Simulation summary

MgCdZn2Se3S (Cm) was studied in WC (remark: doubtful: it includes the strain energy of another functional's geometry), where its energy of mixing from MgCdZn2Se4 and MgCdZn2S4 in the I-42m structure equals 3.538 meV/atom.